First-principles data

Task: estimate the Boltzmann equation in r²SCAN result for Cu2SiSe2S (#36).
Answer: fractional contribution of intermode tunnelling to κph at T = 300 K from the phonon Boltzmann equation in r2SCAN 2.58 %, max-to-min anisotropy ratio of the phonon thermal conductivity at 300 K from r²SCAN BTE calculations 1.18, lowest principal lattice thermal conductivity at 300 K from the phonon Boltzmann equation with r2SCAN force constants 3.95 W/m·K, average phonon linewidth-to-frequency ratio at 300 K from the Boltzmann transport equation with r2SCAN 3.28 % and BTE-calculated mean phonon thermal conductivity κph at 300 K using the r²SCAN functional 4.19 W/m·K